First-principles data

Calculations on the reaction HCOOH* → COOH* + H* on Ir(111) precovered with 1.9 acac per nm² (1.61 nm² cell, acac: acetylacetonate) with harmonic transition-state theory on r2SCAN+rVV10//rev-vdW-DF2 (remark: the same calculation in rev-vdW-DF2 missed its lab check on clean surfaces' barriers) yield a log10 of the forward rate constant in s⁻¹ (200 °C) of 7.5, a log10 of the forward rate constant in s⁻¹ (300 °C) of 8.1, a log10 of the forward rate constant in s⁻¹ (400 °C) of 8.6 and a log10 of the backward rate constant in s⁻¹ (300 °C, per site at unit coverages) of -0.4.
Calculations on fluorine-assisted abstraction CH3OH* + F* → CH3O* + HF* on Mo(321) precovered with 10.8 F per nm² (1.11 nm² cell) with harmonic transition-state theory on RPBE//rev-vdW-DF2 yield a log10 of the forward rate constant in s⁻¹ (200 °C, per site at unit coverages) of 10.2, a log10 of the forward rate constant in s⁻¹ (300 °C, per site at unit coverages) of 10.7, a log10 of the forward rate constant in s⁻¹ (400 °C, per site at unit coverages) of 11.1 and a log10 of the backward rate constant in s⁻¹ (300 °C, per site at unit coverages) of 8.3.
With harmonic transition-state theory on r2SCAN+rVV10//rev-vdW-DF2, we obtain for the dissociation step *CH3CCCHCCHCH → *CHCHCCHC + *CH3C on the (110) facet of CoSi2 terminated by both Co and Si (remark: the same calculation in rev-vdW-DF2 missed its lab check on barriers) a log10 of the forward rate constant in s⁻¹ (200 °C) of 0.3, a log10 of the forward rate constant in s⁻¹ (300 °C) of 2.4, a log10 of the forward rate constant in s⁻¹ (400 °C) of 3.8 and a log10 of the backward rate constant in s⁻¹ (300 °C, per site at unit coverages) of 1.2.
Calculations on the cleavage of CH2C(CH2)NH2* into CH2C(CH2)NH* and H* on Al/Cu-terminated η2-CuAl(001) (setting with b shortest and a longest) with harmonic transition-state theory on RPBE//rev-vdW-DF2 yield a log10 of the forward rate constant in s⁻¹ (200 °C) of 1.4, a log10 of the forward rate constant in s⁻¹ (300 °C) of 3.3, a log10 of the forward rate constant in s⁻¹ (400 °C) of 4.7 and a log10 of the backward rate constant in s⁻¹ (300 °C, per site at unit coverages) of 0.4.